Calculated properties

Crystal; Space group; Functional; Remark; Result
intermetallic Nb2Al3; Fdd2; HSE06; doubtful: it includes the strain energy of another functional's geometry; enthalpy of formation -0.39 eV per atom
ordered Ge0.5Si0.5TiSb; P-4m2; optB86b-vdW; -; volume 18.4 Å^3/atom